{"formula": "Hf0.5Zr0.5O2:(Sc,P) in the polar Pca2₁ phase, on 9.38% and 9.38% of cation sites respectively", "case": "stress-free, one Hf13Zr13Sc3P3O64 SQS, monodomain, 1 = long axis, 3 = polarization direction with fluorite as the nonpolar reference", "xc": "r2SCAN+rVV10", "remark": "not checked against measurements", "piezoelectric coefficient d33 [pm/V]": 1.5, "piezoelectric coefficient d31 [pm/V]": -1.4, "piezoelectric coefficient d32 [pm/V]": -3.8, "piezoelectric coefficient d15 [pm/V]": 1.3, "piezoelectric coefficient d24 [pm/V]": 13.5, "piezoelectric strain coefficient d33,f of a laterally clamped film, along c [pm/V]": -0.60}
{"formula": "reaction Rh(EtCp)(chd)* → Rh(cyclo[CH2CHCHCHCHCH])(EtCp)* + H* on Rh(211)", "case": "chd: 1,3-cyclohexadiene", "xc": "harmonic transition-state theory on optB88-vdW//rev-vdW-DF2", "remark": "the same calculation in rev-vdW-DF2 missed its lab check on barriers; an adsorbate's ring lies on the surface, and has nearly left its metal; further bonds break past the saddle", "base-10 logarithm of the forward reaction rate constant in s⁻¹ at 200 °C": 7.9, "base-10 logarithm of the forward reaction rate constant in s⁻¹ at 300 °C": 8.8, "base-10 logarithm of the forward reaction rate constant in s⁻¹ at 400 °C": 9.5}
{"formula": "OH-terminated amorphous SiO2 (4.1 OH nm⁻²)", "case": "band of the O-H stretch of OH bonded to Si (2 modes per cell) at the reacting site before the step O-H* + O-Ru(C5H5)* → (O)2Ru* + CpH (earlier: RuCp2 binds at O-H and loses Cp as CpH), cell covering 1.5 square nanometres", "xc": "rev-vdW-DF2", "remark": "such values missed their lab check in r2SCAN+rVV10; one small patch, and a learned potential made the glass", "intensity-weighted centroid of the harmonic frequencies [cm⁻¹]": 3710}
{"formula": "GaMe3 adsorbed on GaN(0001), with H on three in four of the top Ga atoms", "case": "coverage 0.95 per nm², reacted: split into GaC2H6 (on H) and CH3 (on Ga), 1 Ga-C bond opened", "xc": "r2SCAN+rVV10", "remark": "not checked against measurements; the slab has an unscreened polarization field; other products may be lower", "E_ads for reactive adsorption from the gas phase (negative if exothermic) [eV]": -2.03}
{"formula": "α-alumina", "case": "Au replacing Al, charge -1, spin 1/2, about C1 symmetry, nucleus: O with 3 Al at 1.82 to 1.96 Å and 1 Au at 2.26 Å, 2.26 Å from the atom with the most spin", "xc": "DD-PBE0 on HSE06 geometries", "isotropic ¹⁷O HFCC [MHz]": -56.1, "anisotropic part b of the ¹⁷O hyperfine interaction (A∥ = a_iso + 2b) [MHz]": -17.5, "electric quadrupole interaction constant eQV_zz/h of O-17 [MHz]": 2.15, "spin density integrated over the atom's Voronoi cell [electrons]": 0.099}
{"formula": "monoclinic HfO2(001) slab supported on non-crystalline SiO2", "case": "O atom (bonded to 4 Hf at 2.11 to 2.19 Å; 3.1 Å from the defect's centre; 2.7 Å into the monoclinic HfO2 from the interface) at an O vacancy (charge -2; 3.5 Å into the monoclinic HfO2 from the interface) in a stack", "xc": "HSE06 ΔSCF", "remark": "atoms' shifts narrowly missed their lab check; one small model of the interface", "O 1s BE shift vs. the mean BE inside defect-free m-HfO2 [eV]": -0.13}
{"formula": "baddeleyite (zirconia)", "case": "interstitial F complexed with Nb replacing Zr, charge -1, spin 1/2, about C1 symmetry, nucleus: F with 3 Zr at 2.19 to 2.40 Å and 4 O at 2.29 to 2.45 Å, part of the defect, 3.31 Å from the atom with the most spin", "xc": "HSE", "remark": "in a test radical the isotropic part was over 25% off the all-electron value", "isotropic ¹⁹F hyperfine coupling constant [MHz]": -3.36, "anisotropic ¹⁹F hyperfine constant b (A∥ = a + 2b) [MHz]": 2.62}
{"formula": "gaseous AsCl2(OiPr)", "case": "name: dichloro(isopropoxy)arsine", "xc": "binary-encounter-Bethe (BEB) theory on G0W0 levels//ωB97X-D3(BJ)", "remark": "not checked against measurements", "electron-impact ionisation rate coefficient for Maxwellian electrons at kT = 2 eV [m³/s]": 3.5e-16, "electron-impact ionisation rate coefficient for Maxwellian electrons at kT = 3 eV [m³/s]": 3.4e-15, "electron-impact ionisation rate coefficient for Maxwellian electrons at kT = 5 eV [m³/s]": 2.5e-14, "electron-impact ionisation rate coefficient for Maxwellian electrons at kT = 10 eV [m³/s]": 1.4e-13}
{"formula": "anatase TiO2(001), initially without adsorbates, modified by swapping 3.1 O per square nanometre for 2 F apiece", "case": "reaction O(surface) + F2(g) → 2 F(surface) + 1/2 O2(g), simulation cell with a 1.28 nm² cross-section parallel to the surface", "xc": "HSE06//r2SCAN+rVV10", "remark": "not checked against measurements; the starting surface has a lower form", "mean differential reaction energy over the range from zero to this coverage [eV]": -5.58}
{"formula": "monoclinic HfO2", "sg": "P21/c", "case": "Si on Hf's site next to interstitial Li, charge 0, spin 1/2, about C1 symmetry, nucleus: Si with 3 O at 1.64 to 1.67 Å and 1 Li at 2.36 Å, part of the defect and with the most spin", "xc": "HSE", "remark": "this charge is never the stable one; the isotropic part lacks core polarization", "Si-29 contact hyperfine constant [MHz]": -1320, "A_dip(²⁹Si) (A∥ = A_iso + 2A_dip) [MHz]": -62.5}
{"formula": "Ru2Al3", "sg": "I4/mmm", "case": "Ru migration by the vacancy mechanism, self-diffusion", "xc": "r²SCAN", "defect-induced volume change upon relaxation, lowest-energy state [Å^3]": -1.4, "V_rel (saddle point) [Å^3]": 3.6}
{"formula": "reaction AlH3(N(CH3)3)* → AlH3* + N(CH3)3* on Al/Sc-terminated Al3Sc(111) precovered with 2.5 Me-amd per nm²", "case": "2.03 nm² cell, Me-amd: N,N'-dimethylacetamidinate", "xc": "r2SCAN+rVV10//rev-vdW-DF2", "remark": "the same calculation in rev-vdW-DF2 missed its lab check on clean surfaces' barriers; the layer rearranges into a higher form than its reference, and a lower one may exist; it may split as it lands; only an estimate, as no saddle converged", "energy barrier for the surface reaction from the adsorbed initial state [eV]": 0.59}
{"formula": "amorphous In-Ga-Zn-O (In:Ga:Zn = 3:1:1)", "case": "Zn atom (bonded to 3 O; to 4 O without the defect; 2.48 Å from the defect) at an O vacancy holding two H (charge +2; as one H on metal and a hydroxyl; the missing O was bonded to 3 In and 1 Zn; nearest metals In at 2.1 Å, In at 2.2 Å, Zn at 2.7 Å, In at 2.7 Å and Zn at 2.9 Å)", "xc": "r²SCAN", "remark": "such values missed their lab check; a learned potential made the glass", "C_Q (e²qQ/h) of ⁶⁷Zn [MHz]": 45.8, "EFG asymmetry parameter η": 0.40}
{"formula": "amorphous In-Ga oxide (In:Ga = 1:5)", "case": "O atom (bonded to 3 Ga; 3.24 Å from the defect) at an O vacancy (charge +2; the missing O was bonded to 3 Ga; nearest metals Ga at 1.6 Å, Ga at 2.4 Å, Ga at 3.1 Å, In at 3.3 Å and Ga at 3.6 Å)", "xc": "LAK on r2SCAN geometries", "remark": "such values missed their lab check; a learned potential made the glass; includes a lasting rearrangement of the glass", "¹⁷O quadrupole coupling C_Q (eQV_zz/h) [MHz]": 5.97}
{"formula": "In-doped layered hexagonal GaN (8.33% of cation sites, layers held flat)", "case": "lattice-matched in plane to wurtzite (0001), biaxially strained by +3%, one SQS supercell (Ga44In4N48)", "xc": "r2SCAN+rVV10", "mean Bader charge on Ga atoms [e]": 1.70, "mean Bader charge on In atoms [e]": 1.65, "mean Bader charge on N atoms [e]": -1.70}
{"formula": "reaction Ru(PF3)* → Ru* + PF3* on Ru(0001) precovered with 5.9 CO per nm²", "case": "1.02 nm² of surface per periodic cell", "xc": "harmonic transition-state theory on RPBE//rev-vdW-DF2", "remark": "a bond is so stretched that an adsorbate may be little more than its pieces; a ligand is bound by another atom than usual", "base-10 logarithm of the forward reaction rate constant in s⁻¹ at 200 °C": 10.1, "base-10 logarithm of the forward reaction rate constant in s⁻¹ at 300 °C": 10.5, "base-10 logarithm of the forward reaction rate constant in s⁻¹ at 400 °C": 10.7}
{"formula": "zinc oxide", "case": "In replacing Zn complexed with Cu replacing Zn, charge +1, spin 1/2, about C1 symmetry, nucleus: In with 4 O at 2.03 to 2.06 Å, part of the defect, 3.39 Å from the atom with the most spin", "xc": "HSE", "NQCC of ¹¹⁵In [MHz]": -69.3, "EFG asymmetry parameter η": 0.82, "spin density integrated over the atom's Voronoi cell [electrons]": 0.000}
{"formula": "Al2Ti", "sg": "Cmmm", "case": "randomly placed Ti atoms on Al sites, 6.2 per 100 lattice sites, or 9% of the Al sites, begun with parallel moments", "xc": "r2SCAN on PBEsol geometries", "remark": "this functional tends to overestimate metals' moments; relaxed without spin", "average magnitude of the atomic magnetic moments [Bohr magnetons]": 0.05, "highest absolute value of the atom-resolved magnetic moments m_i [Bohr magnetons]": 0.96}
{"formula": "CH3CH2OH/Ir(111) (methylcyclopentadienyl precoverage 1.9 nm⁻²)", "case": "1.61 nm² of surface per periodic cell", "xc": "rev-vdW-DF2", "remark": "this method missed its lab check on clean surfaces; the clean surface's cell may differ in width; it binds differently on the clean surface", "ΔΔE_ads vs. clean surface (positive = weaker binding) [eV]": 0.16}
{"formula": "Hf(NH)Br3* → Hf(NH)Br2* + Br* on Hf/N-terminated HfN(100)", "xc": "rev-vdW-DF2", "remark": "this method puts whole depositions too far uphill", "surface reaction energy ΔE, each adsorbate in its own cell [eV]": 0.63}
{"formula": "pristine β-Si3N4(0001)", "case": "band of the Si-C stretch of CH3 bonded to two Si (one mode per cell) at the reacting site after the step SiMe3(NMe2) → SiMe3* + NMe2*, cell covering 1.5 square nanometres", "xc": "r2SCAN+rVV10", "remark": "not checked against measurements; the product may have lower forms; less sure, as it couples to atoms that were held", "IR intensity per cell with the field normal to the surface [km/mol]": 0.1}
{"formula": "gas-phase oxidative addition of PH3 to Ni(CO)3 to form NiH(PH2)(CO)3", "xc": "CCSD(T)//ωB97X-D3(BJ)", "remark": "the same calculation in ωB97M-V missed its lab check on activation energies; a large T1 diagnostic; a far lower saddle may exist; its basis overbinds saddles with such heavy atoms, so the barrier is probably too low", "relative enthalpy ΔH of the singlet TS in step 2 of 2 at 298 K (separated reactants as zero) [kJ/mol]": 97.9}
{"formula": "dititanium nitride", "sg": "P4_2/mnm", "case": "Br at a vacancy trap on the N sublattice, nearest neighbors of Br: 6 Ti", "xc": "r²SCAN", "QTAIM atomic charge q(Br) [e]": -1.51, "QTAIM atomic basin volume of Br [Å^3]": 20.3}
{"formula": "diffusion of the pair of substitutional Zr and a vacancy on Ru sites in bulk CsCl-type RuAl", "xc": "r²SCAN", "remark": "not checked against measurements", "activation barrier for migration [eV]": 2.52}